In-Zn-O in the amorphous phase (In:Zn at. ratio 1:3), O atom (bonded to 2 In and 2 Zn; 3.14 Å from the defect) at an O vacancy holding two H (charge +2; as one H on metal and a hydroxyl; the missing O was bonded to 3 In and 1 Zn; nearest metals Zn at 1.7 Å, In at 2.0 Å, In at 2.6 Å, In at 3.0 Å and In at 3.6 Å)
functional: LAK on r2SCAN geometries
remark: such values missed their lab check; a learned potential made the glass
electric quadrupole coupling constant C_Q of the O-17 nucleus: 2.45 MHz

In-Ga-O in the amorphous phase (In:Ga at. ratio 1:5), O atom (bonded to 1 In and 2 Ga; 3.22 Å from the defect) at interstitial H (charge +1; as a hydroxyl; nearest metals Ga at 2.4 Å, In at 2.6 Å, Ga at 2.7 Å, Ga at 2.9 Å and Ga at 3.0 Å)
functional: LAK on r2SCAN geometries
remark: such values missed their lab check; a learned potential made the glass; the sign means little, as η is near 1
electric quadrupole coupling constant C_Q of the O-17 nucleus: 2.99 MHz

amorphous Ga-Zn oxide (Ga:Zn = 2:1), O atom (bonded to 3 Ga; 2.62 Å from the defect) at an O vacancy holding one H (charge -1; as H on metal; the missing O was bonded to 3 Ga; nearest metals Ga at 1.2 Å, Ga at 1.8 Å, Ga at 2.8 Å, Ga at 2.9 Å and Zn at 3.5 Å)
functional: r²SCAN
remark: such values missed their lab check; a learned potential made the glass; metals trap two of the electrons
electric quadrupole coupling constant C_Q of the O-17 nucleus: 5.17 MHz
quadrupole asymmetry parameter η: 0.31

In-Ga-O in the amorphous phase (In:Ga at. ratio 1:2), O atom (bonded to 1 In and 3 Ga; 2.49 Å from the defect) at an O vacancy holding two H (charge 0; as two H on metals; the missing O was bonded to 1 In and 2 Ga; nearest metals Ga at 2.0 Å, Ga at 2.2 Å, In at 2.3 Å, Ga at 2.8 Å and Ga at 3.5 Å)
functional: HSE06 on r2SCAN geometries
remark: such values missed their lab check; a learned potential made the glass
electric quadrupole coupling constant C_Q of the O-17 nucleus: 1.63 MHz

Ga-Zn-O in the amorphous phase (Ga:Zn at. ratio 1:1), O atom (bonded to 1 Ga and 3 Zn; 3.65 Å from the defect) at an O vacancy with one H 2.2 Å away (charge -1; as H on metal; the missing O was bonded to 1 Ga and 3 Zn; the metals nearest to the vacant site are Zn at 1.5 Å, Zn at 1.9 Å, Zn at 2.1 Å, Ga at 2.3 Å and Ga at 3.4 Å)
functional: LAK on r2SCAN geometries
remark: such values missed their lab check; a learned potential made the glass; the structure isn't a minimum in HSE06; metals trap two of the electrons
electric quadrupole coupling constant C_Q of the O-17 nucleus: 2.88 MHz

In-Ga-Zn oxide (amorphous, 3:2:1 metal atomic ratio), O atom (bonded to 1 In, 1 Ga and 2 Zn at 1.89 to 2.13 Å), quenched structure 8, no defects
functional: HSE06 on r2SCAN geometries
remark: such values missed their lab check; a learned potential made the glass
electric quadrupole coupling constant C_Q of the O-17 nucleus: 2.73 MHz

In-Zn-O in the amorphous phase (In:Zn at. ratio 2:1), O atom (bonded to 3 In; 3.41 Å from the defect) at interstitial H (charge -1; as H on metal; nearest metals In at 1.8 Å, In at 1.9 Å, In at 3.0 Å, In at 3.4 Å and Zn at 3.7 Å)
functional: LAK on r2SCAN geometries
remark: such values missed their lab check; a learned potential made the glass; usually not the lowest form at this charge; includes a lasting rearrangement of the glass
electric quadrupole coupling constant C_Q of the O-17 nucleus: 5.68 MHz

amorphous In-Ga-Zn oxide (In:Ga:Zn = 5:1:3), O atom (bonded to 3 In; 3.35 Å from the defect) at interstitial H (charge +1; as a hydroxyl; nearest metals Zn at 2.4 Å, Zn at 2.5 Å, Zn at 2.5 Å, In at 2.6 Å and In at 2.7 Å)
functional: r²SCAN
remark: such values missed their lab check; a learned potential made the glass; the structure isn't a minimum in HSE06; includes a lasting rearrangement of the glass
electric quadrupole coupling constant C_Q of the O-17 nucleus: 5.63 MHz
quadrupole asymmetry parameter η: 0.19

In-Ga-Zn oxide (amorphous, 1:4:1 metal atomic ratio), O atom (bonded to 1 Ga and 2 Zn; 3.04 Å from the defect) at an O vacancy (charge 0; the missing O was bonded to 1 In and 2 Ga; nearest metals In at 1.2 Å, Ga at 1.6 Å, Ga at 3.2 Å, Ga at 3.3 Å and Ga at 3.4 Å)
functional: HSE06 on r2SCAN geometries
remark: such values missed their lab check; a learned potential made the glass; includes a lasting rearrangement of the glass
electric quadrupole coupling constant C_Q of the O-17 nucleus: 6.25 MHz

In-Ga-Zn oxide (amorphous, 2:3:1 metal atomic ratio), O atom (bonded to 2 In and 2 Ga; 2.89 Å from the defect) at interstitial H (charge +1; as a hydroxyl; nearest metals Ga at 2.4 Å, Ga at 2.5 Å, In at 2.7 Å, Ga at 2.9 Å and Ga at 3.0 Å)
functional: LAK on r2SCAN geometries
remark: such values missed their lab check; a learned potential made the glass
electric quadrupole coupling constant C_Q of the O-17 nucleus: 3.00 MHz

In-Ga-Zn oxide (amorphous, 1:1:2 metal atomic ratio), O atom (bonded to 1 In, 2 Ga and 1 Zn; 3.14 Å from the defect) at interstitial H (charge -1; as H on metal; nearest metals Zn at 1.7 Å, Ga at 1.7 Å, Zn at 2.6 Å, Ga at 3.2 Å and In at 3.3 Å)
functional: LAK on r2SCAN geometries
remark: such values missed their lab check; a learned potential made the glass; usually not the lowest form at this charge; includes a lasting rearrangement of the glass
electric quadrupole coupling constant C_Q of the O-17 nucleus: 2.58 MHz

In-Ga-Zn oxide (amorphous, 2:1:1 metal atomic ratio), O atom (bonded to 2 In and 1 Ga; 3.74 Å from the defect) at an O vacancy with one H 2.3 Å away (charge -1; as H on metal; the missing O was bonded to 1 In and 2 Ga; the metals nearest to the vacant site are Ga at 1.7 Å, In at 1.7 Å, Ga at 2.2 Å, Zn at 3.2 Å and In at 3.2 Å)
functional: HSE06 on r2SCAN geometries
remark: such values missed their lab check; a learned potential made the glass; it may ionize in a larger cell; metals trap two of the electrons, and in HSE06 such forms are almost never as stable as charge +1
electric quadrupole coupling constant C_Q of the O-17 nucleus: 5.40 MHz